Calculated properties

We ran r²SCAN + spin-orbit coupling on electrons in MgB12C2 (Imma) and found that its Seebeck coefficient at 600 K (doping 1e+18 per cm³) is -650 μV/K, its Seebeck coefficient at 600 K (doping 1e+19 per cm³) is -452 μV/K, its Seebeck coefficient at 600 K (doping 1e+20 per cm³) is -259 μV/K and its Seebeck coefficient at 600 K (doping 1e+21 per cm³) is -87 μV/K.

When holes in PbTeO3 (P41) is calculated with r²SCAN + spin-orbit coupling, the Seebeck coefficient at 600 K (doping 1e+18 per cm³) is 788 μV/K, the Seebeck coefficient at 600 K (doping 1e+19 per cm³) is 590 μV/K, the Seebeck coefficient at 600 K (doping 1e+20 per cm³) is 392 μV/K and the Seebeck coefficient at 600 K (doping 1e+21 per cm³) is 197 μV/K.

When free holes in BaAlNbO₅ (barium aluminum niobium oxide) (No. 15) is calculated with r²SCAN + spin-orbit coupling, the Seebeck coefficient at 600 K (doping 1e+18 per cm³) is 786 μV/K, the Seebeck coefficient at 600 K (doping 1e+19 per cm³) is 588 μV/K, the Seebeck coefficient at 600 K (doping 1e+20 per cm³) is 390 μV/K and the Seebeck coefficient at 600 K (doping 1e+21 per cm³) is 196 μV/K.

We ran HSE06 + spin-orbit coupling on electrons as charge carriers in PbSe₂ (lead selenide) (No. 205) and found that its Seebeck coefficient at 600 K (doping 1e+18 per cm³) is -285 μV/K, its Seebeck coefficient at 600 K (doping 1e+19 per cm³) is -214 μV/K, its Seebeck coefficient at 600 K (doping 1e+20 per cm³) is -175 μV/K and its Seebeck coefficient at 600 K (doping 1e+21 per cm³) is -119 μV/K.

When electrons in Ba2MgSi2O7 (C2/c) is calculated with HSE06 + spin-orbit coupling, the Seebeck coefficient at 600 K (doping 1e+18 per cm³) is -480 μV/K, the Seebeck coefficient at 600 K (doping 1e+19 per cm³) is -285 μV/K and the Seebeck coefficient at 600 K (doping 1e+20 per cm³) is -115 μV/K.

We ran HSE06 + spin-orbit coupling on free holes in Bi₂Si₃O₉ (No. 176) and found that its Seebeck coefficient at 600 K (doping 1e+18 per cm³) is 674 μV/K, its Seebeck coefficient at 600 K (doping 1e+19 per cm³) is 476 μV/K, its Seebeck coefficient at 600 K (doping 1e+20 per cm³) is 282 μV/K and its Seebeck coefficient at 600 K (doping 1e+21 per cm³) is 115 μV/K.

We ran HSE06 + spin-orbit coupling on electrons in YS2 (C2/m) and found that its Seebeck coefficient at 600 K (doping 1e+18 per cm³) is -526 μV/K, its Seebeck coefficient at 600 K (doping 1e+19 per cm³) is -332 μV/K, its Seebeck coefficient at 600 K (doping 1e+20 per cm³) is -167 μV/K and its Seebeck coefficient at 600 K (doping 1e+21 per cm³) is -100 μV/K.

When electrons as charge carriers in BaPd₂S₄ (barium palladium sulfide) (No. 11) is calculated with r²SCAN + spin-orbit coupling (remark: The undoped crystal's own electrons and holes change the coefficient by 10 μV/K or more up to 10¹⁸ per cm³ at 900 K, and the second set's often at heavier doping and lower temperature too. Those values hang on the gap, and on giving electrons and holes the same relaxation time. r2SCAN usually makes a gap too narrow. HSE06 gives these bands a gap of 1.78 eV), the Seebeck coefficient at 600 K (doping 1e+18 per cm³) is -576 μV/K, the Seebeck coefficient at 600 K (doping 1e+19 per cm³) is -379 μV/K, the Seebeck coefficient at 600 K (doping 1e+20 per cm³) is -190 μV/K and the Seebeck coefficient at 600 K (doping 1e+21 per cm³) is -57 μV/K.